First-principles data

compound  symmetry  theory  bulk modulus [GPa]
tetragonal Ba₄Zr₃O₁₀  I4/mmm, tetragonal  SevenNet-l3i5+D3(BJ) (machine-learned potential)  132
tetragonal Y₂Ni₄AlGe₃  P-4m2, tetragonal  SevenNet-0 (machine-learned potential)  115